Calculated properties

Calculations on CdSbS2Br (C2/m) with PBE yield a magnetic moment of 0.00 μ_B/atom. Calculations on Cs2KAuSe2 (Ibam) with PBEsol yield a calculated minimum vertical gap between the valence and conduction bands of 1.74 eV.